## gaseous Ge(dmae)2, name: bis(2-dimethylaminoethoxo)germanium
ωB97M-V//ωB97X-D3(BJ) results
root-mean-square radius of the orbital emptied by vertical ionization: 2.2 Å